DFT results

Compound	Space group	System	Functional	Remark	Result
ordered CuIn₀.₅Al₀.₅S₂	#121	-	r2SCAN	-	lowest optical phonon at the zone centre (negative if imaginary) 73.72 cm⁻¹; mean lattice thermal conductivity at 300 K 7.109 W/(m K); lattice thermal conductivity across the c axis at 300 K 7.185 W/(m K); mean lattice thermal conductivity at 300 K with a single isotope of each element 7.141 W/(m K)
VAu	P4/nmm	-	LDA	doubtful	lowest optical phonon at the zone centre (negative if imaginary) 88.86 cm⁻¹
SrGaH5	P21	on the lattice of BaGaH5	r2SCAN	-	lowest optical phonon at the zone centre (negative if imaginary) 39.74 cm⁻¹; mean electronic relative permittivity 3.519; long-wavelength refractive index (mean over directions) 1.876
RbO2Cl	Cmcm	+1% biaxial strain in the (001) plane, other dimensions held	r2SCAN	-	lowest optical phonon at the zone centre (negative if imaginary) 24.33 cm⁻¹; mean electronic relative permittivity 2.421; long-wavelength refractive index (mean over directions) 1.556
In3Al2P2As3	R3m	-	PBEsol	-	lowest optical phonon at the zone centre (negative if imaginary) 34.63 cm⁻¹
ordered Mg₀.₈Zn₀.₂O	#166	+0.8% biaxial strain in the (0001) plane	PBEsol	-	lowest optical phonon at the zone centre (negative if imaginary) 111.0 cm⁻¹; mean lattice thermal conductivity at 300 K 11.82 W/(m K); lattice thermal conductivity across the c axis at 300 K 14.30 W/(m K); lattice thermal conductivity along the c axis at 300 K 6.843 W/(m K); mean lattice thermal conductivity at 300 K with a single isotope of each element 12.32 W/(m K)
Hg4CdS5	R3m	-	PBEsol	-	lowest optical phonon at the zone centre (negative if imaginary) 19.59 cm⁻¹; lattice thermal conductivity across the c axis at 300 K 1.588 W/(m K)
CrN	#186	-	r2SCAN	-	lowest optical phonon at the zone centre (negative if imaginary) -120.8 cm⁻¹
LaCu₂Si	#166	on the lattice of LaNi2Si	HSE06	-	lowest optical phonon at the zone centre (negative if imaginary) 128.5 cm⁻¹
GeSc₂Te₄	#166	+1.5% biaxial strain in the (0001) plane	r²SCAN+rVV10	-	lowest optical phonon at the zone centre (negative if imaginary) 43.48 cm⁻¹
CuAlO₂	#33	-	MACE-MPA-0 (machine-learned potential)	-	lowest optical phonon at the zone centre (negative if imaginary) 36.15 cm⁻¹
LiTiTe₂	#164	on the lattice of LiScTe2	GAM	-	lowest optical phonon at the zone centre (negative if imaginary) 75.60 cm⁻¹
BaMg₃La₂	#123	-4.5% uniaxial strain along [110]	HSE06	-	lowest optical phonon at the zone centre (negative if imaginary) 54.13 cm⁻¹
NiPdZn2As2	P-4m2	-1.5% uniaxial strain along [100]	PET-OMat-S (machine-learned potential)	-	lowest optical phonon at the zone centre (negative if imaginary) 63.25 cm⁻¹
CsAcF4	P4/mmm	-	PBEsol+SOC	-	lowest optical phonon at the zone centre (negative if imaginary) 62.35 cm⁻¹
2H-WSe₂	-	+4.5% shear strain between [1-100] and [11-20]	SevenNet-l3i5+D3(BJ) (machine-learned potential)	-	lowest optical phonon at the zone centre (negative if imaginary) 15.70 cm⁻¹
Ga₂Al₅P₄Sb₃	#160	-	PET-OMat-S (machine-learned potential)	-	lowest optical phonon at the zone centre (negative if imaginary) 32.63 cm⁻¹; mean lattice thermal conductivity at 300 K 12.88 W/(m K); lattice thermal conductivity across the c axis at 300 K 15.67 W/(m K); lattice thermal conductivity along the c axis at 300 K 7.310 W/(m K); mean lattice thermal conductivity at 300 K with a single isotope of each element 13.01 W/(m K)
BaCuAs	#187	on the lattice of BaPdAs	r2SCAN	-	lowest optical phonon at the zone centre (negative if imaginary) 88.45 cm⁻¹
Ag₂HgSnTe₄	#121	-	r2SCAN	-	lowest optical phonon at the zone centre (negative if imaginary) 21.99 cm⁻¹
CsRb3I8	Cm	-	r2SCAN	-	lowest optical phonon at the zone centre (negative if imaginary) 13.90 cm⁻¹; mean electronic relative permittivity 4.315; long-wavelength refractive index (mean over directions) 2.077
Ta₃Ru₄Cu	#47	+1.5% uniaxial strain along [001]	r2SCAN	-	lowest optical phonon at the zone centre (negative if imaginary) 77.75 cm⁻¹
NbRuSi₂	#129	-	PBEsol	-	lowest optical phonon at the zone centre (negative if imaginary) 119.2 cm⁻¹
hexagonal CsVCl₃	-	-	MACE-MPA-0 (machine-learned potential)	not the ground state	lowest optical phonon at the zone centre (negative if imaginary) 33.55 cm⁻¹
InGaAsSb	R3m	-	PBEsol	-	lowest optical phonon at the zone centre (negative if imaginary) 29.41 cm⁻¹